Computed values

## rhombohedral Ni3S8 in R-3
r²SCAN results
remark: the magnetic order is undecided
net magnetic moment μ: 0.10 Bohr magnetons per atom

## monoclinic Ag2SiS3 in Cc
r²SCAN+rVV10 results
net magnetic moment μ: 0.00 Bohr magnetons per atom

## cubic BaCaAlTaO6 in F-43m
r²SCAN results
net magnetic moment μ: 0.00 Bohr magnetons per atom

## SiS2 in P42/nmc
PBEsol results
net magnetic moment μ: 0.00 Bohr magnetons per atom

## rhombohedral BaMg2Bi2 in R-3m
HSE06+D3 results
net magnetic moment μ: 0.00 Bohr magnetons per atom

## tetragonal La4Bi3Te in I4/mmm
r²SCAN+rVV10 results
net magnetic moment μ: 0.00 Bohr magnetons per atom

## triclinic CuV13Mo14O77 in P1
r²SCAN+rVV10 results
remark: the magnetic order is undecided
net magnetic moment μ: 0.04 Bohr magnetons per atom

## tetragonal CuZnSiP5 in I-4
r²SCAN results
net magnetic moment μ: 0.00 Bohr magnetons per atom

## hexagonal Sc3BO2 in P63/mmc
r²SCAN results
net magnetic moment μ: 0.00 Bohr magnetons per atom

## trigonal Zn2InAsTe2 in P3m1
r²SCAN+rVV10 results
net magnetic moment μ: 0.00 Bohr magnetons per atom

## monoclinic Li4Mg2Mn2Sc3AlO12 in P2
r²SCAN+U results
net magnetic moment μ: 0.00 Bohr magnetons per atom

## HfTi2Ir5 in Amm2
r²SCAN results
net magnetic moment μ: 0.00 Bohr magnetons per atom

## Na2PtSe2 in Cmc21
r²SCAN+rVV10 results
net magnetic moment μ: 0.00 Bohr magnetons per atom

## Sc3V7C8 in I4/m
r²SCAN results
net magnetic moment μ: 0.00 Bohr magnetons per atom

## orthorhombic CaLaCu3Si in Cmmm
r²SCAN results
net magnetic moment μ: 0.00 Bohr magnetons per atom

## hexagonal Nd2BI3Br6 in P63/mcm
r²SCAN results
remark: 4f moments left out
net magnetic moment μ: 0.00 Bohr magnetons per atom

## rhombohedral NiHfW3O12 in R-3
HSE06 results
remark: the magnetic order is undecided
net magnetic moment μ: 0.12 Bohr magnetons per atom

## orthorhombic In2WO4 in P212121
r²SCAN+rVV10 results
net magnetic moment μ: 0.00 Bohr magnetons per atom

## orthorhombic CoNi2Si6 in Immm
r²SCAN results
net magnetic moment μ: 0.00 Bohr magnetons per atom

## monoclinic InGa7O11F2 in C2/m
r²SCAN results
net magnetic moment μ: 0.00 Bohr magnetons per atom

## monoclinic GdRuO4 in C2/c
r²SCAN results
net magnetic moment μ: 0.00 Bohr magnetons per atom

## orthorhombic MgHf2N3 in Pnma
r²SCAN results
net magnetic moment μ: 0.00 Bohr magnetons per atom

## RbSiF5 in R3m
r²SCAN+rVV10 results
net magnetic moment μ: 0.00 Bohr magnetons per atom

## BSb in F-43m
r²SCAN+rVV10 results
net magnetic moment μ: 0.00 Bohr magnetons per atom

## trigonal ZnGeTe2 in P3m1
r²SCAN+rVV10 results
net magnetic moment μ: 0.00 Bohr magnetons per atom

## cubic Mg4Al6Te13 in I-43m
r²SCAN+rVV10 results
net magnetic moment μ: 0.00 Bohr magnetons per atom

## hexagonal Sm2NiSiF2 in P63/mmc
r²SCAN results
remark: 4f moments left out
net magnetic moment μ: 0.00 Bohr magnetons per atom

## Li2GaAlSi4As8 in P-4
r²SCAN results
net magnetic moment μ: 0.00 Bohr magnetons per atom

## monoclinic Tl2Sr11Zn23O36 in Pm
HSE06 results
net magnetic moment μ: 0.00 Bohr magnetons per atom

## orthorhombic BaCe2O4 in Pnma
r²SCAN results
remark: the magnetic order is undecided
net magnetic moment μ: 0.29 Bohr magnetons per atom

## tetragonal BiCuOS in P4/nmm
r²SCAN results
net magnetic moment μ: 0.00 Bohr magnetons per atom

## hexagonal Mg2Zr3N5 in P63/mmc
r²SCAN results
net magnetic moment μ: 0.00 Bohr magnetons per atom